DFT results

[r2SCAN-D4//ωB97X-D3(BJ)] gas-phase dissociative ionization e⁻ + α-terpinene → C9H13 (SMILES C[CH]C1=CC=C(C)CC1) + CH3⁺ + 2 e⁻, parent molecule: 1-isopropyl-4-methyl-1,3-cyclohexadiene: thermodynamic threshold energy at 0 K = 12.50 eV
[B2GP-PLYP-D3(BJ)//ωB97X-D3(BJ)] the gas-phase dissociative ionization e⁻ + AsOBr2 → AsOBr⁺ + Br + 2 e⁻ (remark: not checked against measurements): thermodynamic threshold energy at 0 K = 11.28 eV
[CCSD(T)//ωB97X-D3(BJ)] the gas-phase dissociative ionization e⁻ + Al(SH) → Al⁺ + SH + 2 e⁻ (remark: not checked against measurements): thermodynamic threshold energy at 0 K = 9.86 eV
[r2SCAN-D4//ωB97X-D3(BJ)] the gas-phase ion-pair formation e⁻ + RuO(OH) → RuO⁺ + OH⁻ + e⁻ (remark: not checked against measurements; a ground state's spin is unsure): thermodynamic threshold energy at 0 K = 11.07 eV